Sn<sub>2</sub>FeLiO<sub>6</sub> (R3) by DFT (r2SCAN) (remark: not the ground state) => formation energy -1.81 eV/atom
Au<sub>2</sub>HfMg (Fm-3m) by SevenNet-0 (machine-learned potential) => formation energy -0.56 eV/atom
Cu2BiAlOSe3 (P1) by DFT-LDA => formation energy -0.64 eV/atom
Ni<sub>5</sub>Mn (Cmmm) by DFT-LDA (remark: doubtful: it includes the strain energy of another functional's geometry) => formation energy -0.04 eV/atom
NiPd<sub>2</sub>Si<sub>6</sub> (P-3m1) by DFT (PBEsol) => formation energy -0.32 eV/atom
Zr<sub>3</sub>GeO<sub>8</sub> (P-43m) by DFT-LDA => formation energy -3.43 eV/atom
IrCaLiH<sub>6</sub> (F-43m) by hybrid DFT (HSE06) => formation energy -0.65 eV/atom
Ni4AlAs3 (P-6m2) by DFT-LDA (remark: doubtful: it includes the strain energy of another functional's geometry) => formation energy -0.38 eV/atom
In<sub>2</sub>Pd (P4/mmm) by AM05 => formation energy -0.36 eV/atom
ordered Ge<sub>0.5</sub>Sn<sub>0.5</sub>S<sub>0.5</sub>Se<sub>0.5</sub> (Cm) by DFT (r2SCAN) (remark: doubtful: it includes the strain energy of another functional's geometry) => formation energy -0.31 eV/atom
LaYSc2Au4Ga4 (C2/m) by vdW-DF2 => formation energy -0.68 eV/atom
La<sub>2</sub>Mg (Cmcm) by optB86b-vdW (remark: doubtful: it includes the strain energy of another functional's geometry) => formation energy -0.05 eV/atom
Pb<sub>3</sub>BeS<sub>4</sub> (C2/m) by GAM => formation energy -0.37 eV/atom
BaSr2Cu (P4mm) by hybrid DFT (HSE06) (remark: doubtful: it includes the strain energy of another functional's geometry) => formation energy 0.04 eV/atom
AgNiY<sub>2</sub> (Amm2) by PET-OMat-S (machine-learned potential) => formation energy -0.35 eV/atom
NaKPH (P3m1) by DFT (PBEsol) => formation energy -0.32 eV/atom
CuLu<sub>2</sub>La (P4mm) by DFT (r2SCAN) => formation energy -0.04 eV/atom
AuYCa<sub>2</sub>O<sub>6</sub> (Fm-3m) by DFT (PBEsol) => formation energy -2.01 eV/atom
Ni<sub>2</sub>PtRu<sub>3</sub> (P3m1) by AM05 => formation energy 0.06 eV/atom
Co<sub>2</sub>MoNb<sub>3</sub> (Fmm2) by hybrid DFT (HSE06) (remark: doubtful: it includes the strain energy of another functional's geometry) => formation energy 0.11 eV/atom
ordered Mg<sub>0.25</sub>Cd<sub>0.25</sub>Zn<sub>0.5</sub>Te<sub>0.5</sub>Se<sub>0.5</sub> (C2) by PBEsol+D3(BJ) (remark: doubtful: it includes the strain energy of another functional's geometry) => formation energy -0.53 eV/atom
PtAgCu6 (P4/mmm) by DFT (PBEsol) => formation energy -0.03 eV/atom
AlGa<sub>6</sub>P<sub>5</sub>As<sub>2</sub> (R3m) by BEEF-vdW (remark: doubtful: it includes the strain energy of another functional's geometry) => formation energy -0.41 eV/atom
ordered SnS<sub>0.2</sub>Se<sub>0.4</sub>Te<sub>0.4</sub> (I4mm) by hybrid DFT (HSE06) => formation energy -0.30 eV/atom
CuCsO (Cmcm) by WC => formation energy -0.96 eV/atom
ordered Cd<sub>0.8</sub>Hg<sub>0.2</sub>S<sub>0.6</sub>Te<sub>0.4</sub> (R3m) by BEEF-vdW => formation energy -0.43 eV/atom
SnSrSe<sub>2</sub> (Cm) by DFT (PBEsol) => formation energy -1.26 eV/atom
Ni<sub>2</sub>MgSi<sub>2</sub> (I4/mmm) by hybrid DFT (HSE06) (remark: doubtful: it includes the strain energy of another functional's geometry) => formation energy -0.40 eV/atom
ZrWGe<sub>2</sub> (P-6m2) by PET-OMAD-S (machine-learned potential) (remark: doubtful: it relaxed to a cell whose proportions differ from the given one's by over 8%) => formation energy -0.23 eV/atom
CoPtSr<sub>2</sub>Si<sub>2</sub> (P-4m2) by DFT (PBEsol) => formation energy -0.64 eV/atom
InTlFr<sub>2</sub>Cl<sub>6</sub> (Fm-3m) by PET-MAD-S 1.6+D3(BJ) (machine-learned potential) => formation energy -1.83 eV/atom
CrAs<sub>2</sub> (P6<sub>3</sub>/mmc) by hybrid DFT (HSE06) => formation energy 0.31 eV/atom